γ-CuMoO4 (P-1) / r2SCAN+U / frequency of the highest optical mode at q = 0 neglecting LO–TO splitting: 981 cm⁻¹
YGa4 (Imma) / r2SCAN / frequency of the highest optical mode at q = 0 neglecting LO–TO splitting: 207 cm⁻¹ / wavenumber of the softest optical phonon: 59 cm⁻¹ / in-phase vibration frequency of Y and its periodic replicas: 142 cm⁻¹